Calculations on a 2D slab of Te3 V2 (#12) (1-layer) with r2SCAN+D3(BJ) yield a work function φ of 4.69 eV.

Calculations on the (001) B2 Pt5 surface (#15) (t_film = 11.4 Å) with r2SCAN yield a work function φ of 5.56 eV.

Calculations on the (100) Fe1 Si2 Ti2 surface (#127) (t_film = 12.0 Å) with r2SCAN+rVV10 (remark: doubtful) yield a work function φ of 4.10 eV.

With r2SCAN+D3(BJ), we obtain for the (101̄1) O2 Zr3 surface (#167) (t_film = 9.2 Å) a work function φ of 2.92 eV.